Computed values

C in Fd-3m, Mg on C's site next to N on C's site, charge +1, spin 1, about C3v symmetry, nucleus: C with 4 C at 1.53 to 1.54 Å, 3.7 Å from the atom with the most spin, mean of 6 alike; r²SCAN on HSE06 geometries (remark: in a test radical the isotropic part was over 25% off the all-electron value); isotropic ¹³C hyperfine coupling constant: 2.93 MHz; ¹³C anisotropic hyperfine parameter b (A∥ = a + 2b): 0.89 MHz
amorphous InZnO_x (In/Zn = 1/1), O atom (bonded to 1 In and 3 Zn at 1.93 to 2.12 Å), quenched structure 6, no defects; HSE06 on r²SCAN geometries (remark: such values missed their lab check; a learned potential made the glass); ¹⁷O QCC (C_Q): -2.82 MHz
amorphous InGaO_x (In/Ga = 2/1), Ga atom (neighbours O at 1.84, 1.87, 1.92 and 1.97 Å; H at 1.73 Å; nearest metal In at 3.11 Å; 1.73 Å from the defect) at an O vacancy with one H 4.3 Å away (charge -1; as H on metal; the missing O was bonded to 2 In and 1 Ga; the metals nearest to the vacant site are In at 1.8 Å, In at 2.0 Å, In at 2.2 Å, In at 2.3 Å and In at 3.8 Å); LAK on r²SCAN geometries (remark: such values missed their lab check; a learned potential made the glass; it may ionize in a larger cell; metals trap two of the electrons, and in HSE06 such forms are almost never as stable as charge +1); ⁷¹Ga C_Q: -10.6 MHz; η<sub>Q</sub>: 0.23
Sc<sub>2</sub>O<sub>3</sub> in the amorphous state, one He atom, at one cell's bottleneck, in a ring of 4 Sc and 4 O atoms, centred 1.51 Å from the nearest atom of the undisturbed glass, closest contact He to Sc 2.15 Å, at the transition state; r²SCAN+rVV10 (remark: a learned potential made the glass; bonds of the glass change; a lower path may be missing); Bader charge on He: -0.05 e; maximum displacement magnitude among the glass matrix atoms: 1.03 Å; ΔE<sub>strain</sub> of the amorphous host: 0.92 eV; residual strain energy after gas removal: 0.08 eV
polar Pca2₁ HfO<sub>2</sub> with cation-site fractions of 6.25% Mg and 6.25% Mo, fully relaxed, one Hf<sub>28</sub>Mg<sub>2</sub>Mo<sub>2</sub>O<sub>64</sub> SQS, uniform shift-across (SA) switching path through Pbcm, O passing through the cation planes; HSE06 on r²SCAN+rVV10 geometries (remark: not checked against measurements); transition-state energy for polarization switching, relative to the initial polar state: 170.1 meV per formula unit
bixbyite In<sub>2</sub>O<sub>3</sub> in Ia-3, substitutional aluminum on the indium site complexed with substitutional hafnium on the indium site, q = +1, In sites with In–O = 2.18 Å (×6) and In–O = 2.13–2.23 Å (×6), respectively; r2SCAN (remark: such values missed their lab check); initial-state O 1s core-level binding-energy shift relative to the perfect crystal (single atom 3.0 Å from the defect center, lower value of the 2 inequivalent sites at that distance): 0.10 eV; initial-state O 1s core-level binding energy shift relative to the pristine crystal for an atom 3.0 Å from the defect center (higher value of 2 inequivalent site types at that distance): 0.39 eV; initial-state shift in O 1s core-electron binding energy (ΔCEBE) from its perfect-crystal value, for a single atom 3.6 Å from the defect center: 0.42 eV; mean initial-state O 1s binding energy shift of 2 atoms at 3.7 Å from the defect centre, relative to the pristine crystal: 0.43 eV; initial-state O 1s core-level binding-energy shift relative to the perfect crystal (single atom 3.8 Å from the defect center, lower value of the 2 inequivalent sites at that distance): 0.03 eV; initial-state O 1s core-level binding energy shift relative to the pristine crystal for an atom 3.8 Å from the defect center (higher value of 2 inequivalent site types at that distance): 0.35 eV
reaction Ir(EtCp)(cod)* → Ir(cyclo[CCH2CH2CHCHCH2CH2CH])(EtCp)* + H* on Ir(211) precovered with 7.7 NH per nm², 1.82 nm² cell, cod: 1,5-cyclooctadiene; harmonic transition-state theory on RPBE//rev-vdW-DF2 (remark: an adsorbed state may be short-lived; may be too fast, as any rise to the separated fragments isn't counted; the reactant is unbound in this method, so this means little); log10 k<sub>fwd</sub> (s⁻¹) at 200 °C: -0.9; log10 k<sub>fwd</sub> (s⁻¹) at 300 °C: 1.5; log10 k<sub>fwd</sub> (s⁻¹) at 400 °C: 3.2
amorphous In-Ga-Zn oxide (In:Ga:Zn = 3:1:1), O atom (bonded to 3 In and 1 Zn; 3.55 Å from the defect) at interstitial H (charge +1; as a hydroxyl; nearest metals Ga at 2.4 Å, Zn at 2.4 Å, Zn at 2.7 Å, In at 3.0 Å and In at 3.2 Å); HSE06 on r²SCAN geometries (remark: such values missed their lab check; a learned potential made the glass); ¹⁷O QCC (C_Q): 3.24 MHz
bare, unpassivated (-111) surface of the monoclinic polymorph of HfO<sub>2</sub>, O atom (bonded to C and Si) of intact adsorbed Si(OEt)4, coverage = 0.76/nm2; r²SCAN ΔSCF on r²SCAN+rVV10 geometries (remark: not checked against measurements); O 1s XPS chemical shift with respect to gaseous tetraethyl orthosilicate (O bonded to C and Si): -0.21 eV; initial-state part of the O 1s shift (relative to O bonded to C and Si in gaseous Si(OEt)4): 0.82 eV; final-state (screening) part of the O 1s shift (relative to O bonded to C and Si in gaseous Si(OEt)4): -1.03 eV
AlH(N(CH3)2)2 adsorbed on Al-terminated D023-ZrAl3(110); detailed balance with unit sticking on rev-vdW-DF2 (remark: this method missed its lab check on binding energies); lg(k<sub>des</sub>/s⁻¹) at T = 200 °C: -11.9; lg(k<sub>des</sub>/s⁻¹) at T = 300 °C: -6.4; lg(k<sub>des</sub>/s⁻¹) at T = 400 °C: -2.6
attack by the O atom of aqueous NH<sub>2</sub>OH on SiO<sub>2</sub> (modeled by the SiF<sub>3</sub>-OSiH<sub>3</sub> cluster) with rupture of the Si–O bond, explicit solvation by 3 further H2O, 1 mol dm⁻³ etchant, by an associative mechanism; PBE0-D3(BJ)/SMD//B3LYP-D4 (remark: this method missed its lab check); G(reactant complex) − G(separated reactants) at 25 °C: 28.3 kJ/mol; ΔG of TS1 for Si-O bond formation at 25 °C with respect to the separate reactants: 29.4 kJ/mol; relative Gibbs energy of intermediate 1 (adduct, 25 °C, separated reactants = 0): 20.4 kJ/mol; TS2 free energy referenced to the free reactants (H-transfer step, T = 25 °C): 24.0 kJ/mol; G(INT2, adduct) − G(separated reactants) at 25 °C: -15.9 kJ/mol; G<sub>rel</sub> of the 3rd TS (Si-O bond-forming step, T = 25 °C, zero at separated reactants): 5.6 kJ/mol
Mn interstitial inside the layer of free-standing monolayer 2H-MoSe<sub>2</sub>; HSE06 (remark: the same atoms are lower as another defect; not checked against measurements); binding energy of the free neutral atom to the sheet (positive if bound): -1.11 eV
amorphous 1:4:1 indium-gallium-zinc oxide, O atom (bonded to 2 Ga and 1 Zn; 3.56 Å from the defect) at interstitial H (charge -1; as a hydroxyl; nearest metals Ga at 2.4 Å, Ga at 2.5 Å, Ga at 2.6 Å, Ga at 3.0 Å and In at 3.1 Å); r2SCAN (remark: not checked against measurements; a learned potential made the glass; metals trap two of the electrons, and in HSE06 such forms are almost never as stable as charge +1; without the cell's charged background, about 0.2 eV higher per unit of positive charge; with the core hole its sign may differ); initial-state contribution to the O 1s binding energy shift from the average over O atoms in the defect-free film: -0.29 eV; O 1s binding energy shift in the initial-state approximation, relative to the same atom without the defect: 0.05 eV
α-cristobalite SiO2(101) with 4.9 single silanols per nm², etch step (*O)3Si(OH) + HF(g) + H2O(g) → (*O)2SiF(OH) + *OH + H2O(g) (HF breaking the Si-O back bond, with H2O as the proton's relay), 1.63 nm² cell; transition-state theory on ωB97M-V//r²SCAN+rVV10 with a CCSD(T) cluster correction (remark: r2SCAN+rVV10 missed its lab check on barriers); log10 k (k in s⁻¹) at 25 °C, starting from the adsorbed state: -9.5; log10 k (k in s⁻¹) at 250 °C, starting from the adsorbed state: -0.2; log10 k (k in s⁻¹) at 600 °C, starting from the adsorbed state: 4.8
amorphous 1:1:4 indium-gallium-zinc oxide, O atom (bonded to 1 In and 2 Zn; to 2 In and 2 Zn without the defect; 1.54 Å from the defect) at interstitial H (charge -1; as a hydroxyl; nearest metals Zn at 2.3 Å, Zn at 2.5 Å, Zn at 2.5 Å, Zn at 2.6 Å and Zn at 2.9 Å); HSE06 on r²SCAN geometries (remark: such values missed their lab check; a learned potential made the glass; metals trap two of the electrons, and in HSE06 such forms are almost never as stable as charge +1; includes a lasting rearrangement of the glass); ¹⁷O QCC (C_Q): 2.49 MHz
monoclinic ZrO<sub>2</sub> in P2<sub>1</sub>/c, nitrogen in an interstitial position, net spin moment: 1 μB for charge -2, 0 μB for charge -3; DD-r²SCAN + one-dimensional multiphonon theory with HSE06 coupling (remark: one charge is never the lowest (negative U); the carrier changes its orbital on the way; other routes probably dominate; such values missed their lab check badly, and real capture can be far faster); electron capture cross section by direct multiphonon emission at 300 K for the defect in charge state -2: 3.4e-23 cm²
Si(100)-(2×1), with one H on each dimer atom, etch step (*Si)2(*SiH)SiBr + Br2(g) → (*Si)(*SiH)SiBr2 + *SiBr (Br2 breaking the Si-Si back bond), 1.18 nm² cell; r²SCAN+rVV10 (remark: not checked against measurements); energy of adsorption before reaction (negative = favourable): -0.37 eV; relative energy of the product (separated reactants = 0): -0.86 eV
amorphous Al2O3 on amorphous In3GaZn2O8, O atom (bonded to 1 Zn at 1.94 Å, 1 Ga at 1.99 Å and 1 In at 2.19 Å; 3.1 Å from the defect's centre; 2.7 Å into the amorphous In3GaZn2O8 from the interface) at an O vacancy with added N (charge -1; 0.1 Å into the amorphous In3GaZn2O8 from the interface) in a stack; r²SCAN ΔSCF on HSE06 geometries (remark: atoms' shifts narrowly missed their lab check; one small model of the interface); O 1s chemical shift relative to the same atom in the absence of the defect: -0.30 eV
cubic Y2O3 in Ia-3, Fe on Y's site, charge +1, spin 2, on the Y site with 6 O at a mean 2.28 Å, about Ci symmetry, nucleus: Y with 6 O at 2.25 to 2.43 Å, 3.48 Å from the atom with the most spin, mean of 2 alike; r²SCAN on HSE06 geometries; atomic spin population (Voronoi partitioning): 0.003 electrons
pristine (111) facet of Rh, ordered monolayer of the amine C8H19N (R-NH2 → RNH2*, R = octyl), areal density 4.6 nm⁻², 2-molecule supercell; rev-vdW-DF2 (remark: not checked against measurements); per-molecule reaction energy ΔE<sub>r</sub> (from the uncoated surface and gaseous reactant, ΔE<sub>r</sub> < 0 favorable): -1.59 eV; area-normalized reaction energy with respect to the uncoated substrate and the vapor (negative values favorable): -7.3 eV/nm²; work function Φ of the uncoated substrate: 5.46 eV
an extra Be atom in amorphous Ta75Si25, relaxed from the largest voids, mean over sites; PBEsol on r²SCAN geometries (remark: not checked against measurements; a learned potential made the glass); solution energy relative to bulk Be: 0.12 eV
hydroxylated α-Al<sub>2</sub>O<sub>3</sub>(0001) surface with 15.3 bridging OH groups per nm², N atom (in a molecule with no bond to the surface; bonded to H, N and C; donating an H bond to O) of intact adsorbed benzotriazole, coverage = 0.73/nm2; r²SCAN+rVV10; internuclear distance of the nitrogen-hydrogen bond: 1.03 Å; internuclear distance of the nitrogen-nitrogen bond: 1.35 Å; internuclear distance of the nitrogen-carbon bond: 1.36 Å; H···A contact length of the donated hydrogen bond (A = O): 1.89 Å; height relative to the topmost heavy atom of the surface before adsorption: 2.5 Å
H<sub>2</sub>(ads) → 2 H(ads) on Si-terminated tetragonal WSi<sub>2</sub>(112), O precoverage 12.1 nm⁻², surface cell area 1.24 nm²; optB88-vdW//rev-vdW-DF2 (remark: the same calculation in rev-vdW-DF2 missed its lab check on clean surfaces' barriers; the surface itself rearranges; the barrier may be too high, as the path starts above the reactants' lowest state; the layer rearranges into a higher form than its reference, and a lower one may exist; may include a further rebuilding of the surface); E<sub>a</sub> from the adsorbed reactant: 1.00 eV
amorphous GaZnO_x (Ga/Zn = 1/2), Ga atom (neighbours O at 1.86, 1.89, 2.07 and 2.10 Å; H at 1.67 Å; nearest metal Zn at 2.83 Å; 1.67 Å from the defect) at an O vacancy holding one H (charge +1; as H on metal; the missing O was bonded to 1 Ga and 3 Zn; nearest metals Ga at 1.9 Å, Zn at 2.0 Å, Zn at 2.5 Å, Zn at 2.6 Å and Zn at 3.5 Å); LAK on r²SCAN geometries (remark: such values missed their lab check; a learned potential made the glass); ⁷¹Ga C_Q: 13.7 MHz; η<sub>Q</sub>: 0.79
HfZrO4 in Pc, Y on Hf's site next to interstitial H, polar orthorhombic phase, Hf and Zr in alternate (001) planes, charge 0, atom: O with 1 Zr at 2.06 Å, 1 Hf at 2.09 Å and 1 Y at 2.15 Å, 2.1 Å from the defect; HSE06 ΔSCF on r²SCAN geometries (remark: such values missed their lab check); O 1s binding energy shift with respect to the corresponding site in the pristine bulk: -0.25 eV; O 1s core-level shift with respect to the site-averaged pristine bulk value: -0.49 eV
GeO<sub>2</sub> in the amorphous state, reaction Ge-O + CH3OH → Ge-OCH3 + H-O of one molecule with one Ge-O bond, single 1.77 Å bond picked for low TS energy, attacked Ge 4-fold coordinated by O, leaving O 2-fold coordinated by Ge, bond angle at that O 124°; PBE0-D3(BJ) on r²SCAN+rVV10 geometries (remark: the same calculation in r2SCAN+rVV10 missed its lab check on reaction energies; a learned potential made the glass); ΔE<sub>rxn</sub> (vs. free molecule + empty glass, negative = favourable): -0.54 eV
amorphous In-Ga oxide (In:Ga = 1:2), O atom (neighbours Ga at 1.78 Å (which has 4 O), Ga at 1.79 Å (4 O); 3.12 Å from the defect) at an O vacancy (charge +2; the missing O was bonded to 2 In and 1 Ga; nearest metals In at 2.2 Å, In at 2.3 Å, Ga at 2.8 Å, Ga at 3.3 Å and Ga at 3.5 Å), 1 eV broadening, energy scale calibrated to ZnO's measured peak; r²SCAN with a full core hole (remark: not checked against measurements; a learned potential made the glass; includes a lasting rearrangement of the glass); cross section at the 1st of 3 maxima in the O K-edge NEXAFS spectrum: 1.19 Mb; O K-edge absorption cross section at the 2nd of 3 peaks: 0.80 Mb; O K-edge XAS peak height (absolute cross section, 3rd of 3 peaks): 0.47 Mb
AlI<sub>3</sub> on the Al-terminated (10-11) surface of Ni<sub>2</sub>Al<sub>3</sub>; detailed balance with unit sticking on r²SCAN+rVV10//rev-vdW-DF2 (remark: the same calculation in rev-vdW-DF2 missed its lab check on binding energies; some starts fell apart, so it may be short-lived); lg(k<sub>des</sub>/s⁻¹) at T = 200 °C: -14.2; lg(k<sub>des</sub>/s⁻¹) at T = 300 °C: -8.8; lg(k<sub>des</sub>/s⁻¹) at T = 400 °C: -5.0
amorphous GaZnO_x (Ga/Zn = 5/1), O atom (bonded to 3 Ga at 1.84 to 2.02 Å), quenched structure 4, no defects; HSE06 on r²SCAN geometries (remark: such values missed their lab check; a learned potential made the glass); ¹⁷O QCC (C_Q): -4.96 MHz
a shorted capacitor of wurtzite Al0.67Sc0.33N (0001) between Pt(111) electrodes, 8 cation planes thick, ordered alloy with zigzag chains of the rarer cation, fcc Pt strained to fit the film, abrupt single-domain model, with Ti in place of the metal of the electrode's first plane at its top interface, polarized toward the top interface; TASK on r²SCAN+rVV10 geometries (remark: not checked against measurements; an electrode reconstructed); electric field in the film perpendicular to the interfaces (positive in the polarisation direction): -5.6 MV/cm
tetragonal NbAl<sub>3</sub> in I4/mmm, interstitial boron diffusion; RPBE on rescaled r²SCAN geometries (remark: not checked against measurements); E<sub>m</sub> (3D diffusion, without ZPE): 2.26 eV; energy barrier to diffusion in 3D with zero-point vibrational energy from r2SCAN: 2.22 eV
monocation [Ti(C<sub>6</sub>H<sub>4</sub>O<sub>2</sub>)(OH)(H<sub>2</sub>O)<sub>4</sub>]⁺ in water solution, pentagonal bipyramidal, singlet, ligand bound by 2 phenolic O; ligand, in any protonation state: catecholate; B3LYP-D4/C-PCM with no outer waters; bond distance between Ti and the ligand's phenolic O: 1.927 Å; Ti–O distance to the hydroxido ligand: 1.827 Å; minimum Ti–O(H2O) bond distance: 2.173 Å; longest Ti–water bond distance: 2.302 Å